We ran DFT (LDA) on Ni2RuSi3 [No. 115] and found that its V/N is 13 Å³ per atom.